Computed values

CaLiAs(001) surface (P4/nmm), t$_{film}$ = 13.7 Å by HISS -> CBM depth below vacuum 1.3 eV
SiO2 (Pnnm), N substituting for O (site 1 of 3), 6.25% N by LDA -> net magnetic moment of the simulation cell (spin only) 1 μ_B, largest single-site spin moment (m$_{max}$) 0.282 μ_B